Simulation summary

Calculations on the product-side complex on the gas-phase ligand-exchange pathway from Zr(CH₃)F₃ + Al(CH₃)₃ to Zr(CH₃)₂F₂ + Al(CH₃)₂F (singlet) with ωB97X-D3(BJ) yield a r_Al–F (bond formed during the reaction) of 1.81 Å and a Mayer bond order of the Al–F bond formed in the reaction of 0.59.